According to scalar-relativistic r2SCAN, a pair of neutral Si and Cu atoms in vacuum (lowest unrestricted SCF solution located) has an expectation value of the total spin-squared operator S² at r = 1.8 Å of 0.76 and an expectation value of the total spin-squared operator S² at r = 2 Å of 0.76.
At the scalar-relativistic r2SCAN level, a pair of neutral He and Ba atoms in vacuum (lowest unrestricted SCF solution located) shows an expectation value of the total spin-squared operator S² at r = 0.35 Å of 0.00, an expectation value of the total spin-squared operator S² at r = 0.4 Å of 0.00, an expectation value of the total spin-squared operator S² at r = 0.45 Å of 0.00, an expectation value of the total spin-squared operator S² at r = 0.5 Å of 0.59, an expectation value of the total spin-squared operator S² at r = 0.6 Å of 0.67 and an expectation value of the total spin-squared operator S² at r = 0.7 Å of 2.01.
At the scalar-relativistic r2SCAN level, a pair of neutral La and Au atoms in vacuum (lowest unrestricted SCF solution located) shows an expectation value of the total spin-squared operator S² at r = 0.9 Å of 2.03, an expectation value of the total spin-squared operator S² at r = 1 Å of 2.01, an expectation value of the total spin-squared operator S² at r = 1.1 Å of 2.02, an expectation value of the total spin-squared operator S² at r = 1.2 Å of 2.03, an expectation value of the total spin-squared operator S² at r = 1.3 Å of 2.02 and an expectation value of the total spin-squared operator S² at r = 1.4 Å of 2.02.
According to scalar-relativistic r2SCAN, a pair of neutral B and Ar atoms in vacuum (lowest unrestricted SCF solution located) has an expectation value of the total spin-squared operator S² at r = 0.7 Å of 3.76, an expectation value of the total spin-squared operator S² at r = 0.8 Å of 0.75, an expectation value of the total spin-squared operator S² at r = 0.9 Å of 0.76, an expectation value of the total spin-squared operator S² at r = 1 Å of 0.76, an expectation value of the total spin-squared operator S² at r = 1.1 Å of 0.76 and an expectation value of the total spin-squared operator S² at r = 1.2 Å of 0.76.
According to scalar-relativistic r2SCAN, a pair of neutral Cd and In atoms in vacuum (lowest unrestricted SCF solution located) has an expectation value of the total spin-squared operator S² at r = 0.35 Å of 3.77, an expectation value of the total spin-squared operator S² at r = 0.4 Å of 0.76, an expectation value of the total spin-squared operator S² at r = 0.45 Å of 0.77, an expectation value of the total spin-squared operator S² at r = 0.5 Å of 1.75, an expectation value of the total spin-squared operator S² at r = 0.6 Å of 0.76 and an expectation value of the total spin-squared operator S² at r = 0.7 Å of 0.76.
According to scalar-relativistic r2SCAN, a pair of neutral Be and Ar atoms in vacuum (lowest unrestricted SCF solution located) has an expectation value of the total spin-squared operator S² at r = 0.07 Å of 6.00, an expectation value of the total spin-squared operator S² at r = 0.1 Å of 6.00, an expectation value of the total spin-squared operator S² at r = 0.125 Å of 2.03, an expectation value of the total spin-squared operator S² at r = 0.15 Å of 2.01, an expectation value of the total spin-squared operator S² at r = 0.2 Å of 2.00 and an expectation value of the total spin-squared operator S² at r = 0.25 Å of 2.00.
At the scalar-relativistic r2SCAN level, a pair of neutral Br and Bi atoms in vacuum (lowest unrestricted SCF solution located) shows an expectation value of the total spin-squared operator S² at r = 0.35 Å of 2.01, an expectation value of the total spin-squared operator S² at r = 0.4 Å of 6.02, an expectation value of the total spin-squared operator S² at r = 0.45 Å of 6.02, an expectation value of the total spin-squared operator S² at r = 0.5 Å of 6.01, an expectation value of the total spin-squared operator S² at r = 0.6 Å of 6.01 and an expectation value of the total spin-squared operator S² at r = 0.7 Å of 2.03.
At the scalar-relativistic r2SCAN level, a pair of neutral P and As atoms in vacuum (lowest unrestricted SCF solution located) shows an expectation value of the total spin-squared operator S² at r = 1.8 Å of 0.00 and an expectation value of the total spin-squared operator S² at r = 2 Å of 0.00.